First-principles data

Within PBEsol+DMFT, Fe$_{2}$PtB$_{2}$ (P4/mbm) is found to have a largest lasting moment of a d shell in the paramagnet of 1.107 μB, a largest instantaneous moment of a d shell of 2.030 μB and a mass enhancement of the quasiparticles of 2.460. Within PBEsol+DMFT, Pt5Ni4Co (P4/mmm) (+5.4% shear strain between [110] and [001]) is found to have a largest lasting moment of a d shell in the paramagnet of 1.213 μB, a largest instantaneous moment of a d shell of 1.767 μB and a mass enhancement of the quasiparticles of 1.918.